First-principles data

According to HSE06 hybrid DFT, GeSc2SeTe3 in Imm2 has a calculated E_gap of 0.94 eV.